| crystal | symmetry | system | theory | remark | result |
|---|---|---|---|---|---|
| MnFeAu$_{4}$Zn$_{2}$ | P4/mmm | - | mBEEF | - | near-Fermi-level density of states (DOS, window half-width ≈ 0.2 eV) 0.378 states/eV per atom; spin polarization ratio near the Fermi energy -29.35 %; max. atomic spin moment m$_{s}$ 4.212 μ_B |
| Sn3CuAu2 | R-3c | - | MS2 | doubtful: it includes the strain energy of another functional's geometry | heat of formation -0.18 eV atom⁻¹ |
| tetragonal CaWO$_{4}$ | - | under +6.75% shear between [110] and [001] | HSE06 hybrid DFT | - | computed energy band gap 5.57 eV |
| In$_{2}$Ga$_{4}$AlSb$_{7}$ | R3m | - | HSE06 hybrid DFT | - | computed min. direct gap 0.479 eV |